Computed values

At the HSE06+D3(BJ) level, ordered HfSnTe₁.₅S₂.₅ (P1) (remark: doubtful: the gap is so narrow that the bands may be inverted) shows a directionally averaged hole effective mass (harmonic mean) of 0.464 m0.